Rh7SnBi2Te2 in C2/m by r2SCAN => spectral reflectance R(λ) at 450 nm 61 %, spectral reflectance R(λ) at 550 nm 62 %, spectral reflectance R(λ) at 633 nm 64 %, spectral reflectance R(λ) at 650 nm 63 %
monoclinic RbNb2PSe10 in Pc, #7 by r²SCAN+rVV10 => mean Bader effective charge Q_B of Rb 0.84 e, mean Bader effective charge Q_B of Nb 1.52 e, mean Bader effective charge Q_B of P 0.52 e, mean Bader effective charge Q_B of Se -0.44 e
Rb2Pu3TiO12 in R-3 by r²SCAN+U => saturation magnetisation μ_0M_s 0.23 T
tetragonal Sr2LaPt in P4/nmm, #129 by r2SCAN => per-atom electron population of the occupied La(5d) states 2.1, normalized first moment of the occupied La 5d projected density of states about E_F -2.70 eV, per-atom electron population of the occupied La(4f) states 0.2, normalized first moment of the occupied La 4f projected density of states about E_F -2.67 eV, per-atom electron population of the occupied Pt(5d) states 9.0, normalized first moment of the occupied Pt 5d projected density of states about E_F -3.58 eV